DFT results

- BaIn2SiGe (space group I4mm), (100) surface, 6.9 Å film: r2SCAN (remark: doubtful) N(E) within ~0.2 eV of EF 0.287 states/eV per atom